Within HSE06+D3, hexagonal Cs3AgZnGaSb3 (space group #190) is found to have a volume of 35 Å³ per atom.